r²SCAN+U gives tetragonal rubidium potassium manganese fluoride RbK2Mn2F7 in I4/mmm, No. 139 a m_e* (DOS) of 0.53 m_0, a N_C (300 K) of 9.7e+18 cm⁻³, an energy distance to the next-lowest conduction band with the same spin orientation of 1.34 eV, a m_h* of 38 m_0, a DOS effective mass m*_DOS (holes) of 26 m_0 and an effective valence band density of states (300 K) of 3.4e+21 cm⁻³.